Calculated properties

Within DFT-r2SCAN, substitutional antimony on the tellurium site (site 3 of 3) in a sheet of Zr$_{2}$HfSe$_{3}$Te$_{3}$ (1 in 9) (remark: doubtful) is found to have a vacuum work function of 5.33 eV.
Within PBEsol+SOC, a neutral yttrium vacancy defect (site 2 of 2) in Sc$_{4}$Y$_{3}$N$_{7}$ (space group Immm) (28-atom cell) is found to have a total magnetization of the cell of 0.987 Bohr magnetons, a largest on-site spin moment of 0.184 Bohr magnetons and a magnitude of the largest atomic orbital magnetic moment of 0.001 Bohr magnetons.
Within DFT-PBEsol, the (110) face of Co$_{4}$RhTi$_{5}$ (space group P4/mmm) (8.3 Å film) (remark: doubtful) is found to have an average DOS within approximately ±0.2 eV of the Fermi level of 0.933 states/eV per atom and a largest on-site spin moment of 0.117 Bohr magnetons.
Within DFT (LDA), the (10$\bar{1}$0) face of Al$_{5}$NiSc$_{3}$ (space group P$\bar{6}$2m) (11.6 Å film) is found to have a vacuum work function of 3.83 eV.
Within LAK, Ga$_{3}$CuPd$_{4}$Sr$_{2}$ (space group P$\bar{4}$m2) is found to have an average DOS within approximately ±0.4 eV of the Fermi level of 0.450 states/eV per atom.
La$_{26}$As$_{13}$Te$_{11}$Br$_{2}$ (space group P1) (close pair) was studied in DFT-r2SCAN, where its average DOS within approximately ±0.4 eV of the Fermi level equals 0.500 states/eV per atom and its pair interaction energy (negative = attractive) equals 0.043 eV.
Within DFT-r2SCAN, Hf substituting for La in La2Cu2O5 (space group P42/m) (1 in 8) is found to have an average DOS within approximately ±0.4 eV of the Fermi level of 0.354 states/eV per atom.
Substitutional lead on the silicon site in SiSTe (space group P$\bar{1}$) (1 in 12) was studied in HSE06+D3(BJ), where its calculated largest gap near E$_{F}$ equals 1.744 eV and its calculated E$_{LUMO}$ − E$_{HOMO}$ equals 1.744 eV.